Simulation summary

At the PBEsol level, MnFeCr4S8 [F-43m] (uniaxially strained by -2% along [110]) (remark: not the ground state) shows a total magnetic moment per atom of 1.44 μB per atom. According to PBEsol, Co2CuIn [P3m1] (on the lattice of Co2CuAl) has a total magnetic moment per atom of 0.73 μB per atom.